PBE0-D3(BJ)//ωB97X-D3(BJ) gives the gas-phase dissociative ionization e⁻ + Me-amd → CH3NCCH3⁺ + NMe + 2 e⁻ (parent molecule: the neutral radical of the N,N'-dimethylacetamidinato ligand) (remark: not checked against measurements) a thermodynamic threshold energy at 0 K of 9.10 eV. LAK + Landauer transport predicts that the Σ5 (430)/(100)[001] asymmetric tilt grain boundary in rock-salt TiN (remark: the same calculation in r2SCAN missed its lab check on pure metals' clean boundaries) has a resistance-area product of 1.82 fΩ m², an average probability that an electron coming from the (430) grain is reflected of 70.1 %, an average probability that an electron coming from the (100) grain is reflected of 66.8 % and a ballistic Landauer conductance per unit area of 0.3760 ×10¹⁵ S/m². PBEsol ΔSCF on r2SCAN+rVV10 geometries gives a C atom (in C2F3O2; bonded to 3 F and C) of reacted CF3COOH (split into C2F3O2 (on Zr) and H (on O)) on ZrO2(-111) (monoclinic, hydroxylated, bridging OH at 4.5 nm⁻²) (coverage 0.75 per nm²) (remark: its lab check passed, but had no case like this; other products may be lower; less sure, as electrons probably drifted into a level that the hole pulls down) a BE(C 1s) relative to E_vac of the surface prior to adsorption (single-line experimental calibration) of 297.23 eV. r2SCAN predicts that an O atom (bonded to 1 In and 2 Ga; 3.47 Å from the defect) at interstitial H (charge +1; as a hydroxyl; nearest metals In at 2.7 Å, Ga at 2.7 Å, In at 2.7 Å, Ga at 2.8 Å and In at 2.9 Å) in amorphous In-Ga mixed oxide with a molar In-to-Ga ratio of 1:1 (remark: such values missed their lab check; a learned potential made the glass; includes a lasting rearrangement of the glass) has a NQCC C_Q for ¹⁷O of 5.39 MHz and a quadrupole asymmetry parameter η of 0.42. rev-vdW-DF2 gives Al(CH3)3F(a) → Al(CH3)2F(a) + CH3(a) at the Al-terminated Al3Ti(110) surface a r(Al···C) of the scissile bond in the transition structure of 2.96 Å, a modulus of the imaginary harmonic frequency of the transition structure on a rigid slab of 52 1/cm, a net charge on the adsorbate at the saddle point (Bader partitioning) of -0.88 e and a ZPE correction to the forward barrier of 0.01 eV. r2SCAN+rVV10 predicts that polar orthorhombic (Pca21) Hf0.5Zr0.5O2 with Ce on 12.5% of the cation sites ((001) film at -2% biaxial strain, one quasi-random Hf14Zr14Ce4O64 cell) has a crystal density of 8.277 g/cm³ and an effective polar vibrational mode frequency of 307 1/cm. ωB97X-D3(BJ) gives gaseous TaO2Br⁺ (doublet, cation of: bromodioxotantalum) a highest Hirshfeld spin population among the oxygen atoms of 0.85 and an unpaired spin population on bromine from Hirshfeld analysis of 0.01. rev-vdW-DF2 predicts that the reaction Ru(tmm)(CO)3* → Ru(CH2C(CH)CH2)(CO)3* + H* on Ru(0001) precovered with 3.8 NH per nm² (1.59 nm² cell, tmm: trimethylenemethane) (remark: this method missed its lab check on clean surfaces' barriers; an adsorbed state may be short-lived) has an energy barrier for the surface reaction from the adsorbed initial state of 0.38 eV.